DD-PBE0 gives a neutral Al vacancy (site 2 of 2) in GaAl3N4 (space group P-4m2) (32-atom cell) a calculated energy separation between the highest filled and lowest empty states of 1.954 eV, a net spin magnetic moment per cell of 1 μB and a largest on-site spin moment of 0.391 μB.

DFT (PBEsol) gives a neutral P antisite on the Al site (site 1 of 2) in Al4Ga2P3Sb3 (space group No. 115) (simulation box of 24 atoms) a calculated energy separation between the highest filled and lowest empty states of 0.000 eV.

DFT-LDA predicts that Ga4N2PAs (space group Pmm2) has a calculated energy separation between the highest filled and lowest empty states of 0.000 eV.

r2SCAN meta-GGA predicts that a neutral Ga-on-P antisite (site 3 of 3) in Ga8NP7 (space group R3) (32-atom cell) has a calculated energy separation between the highest filled and lowest empty states of 0.042 eV.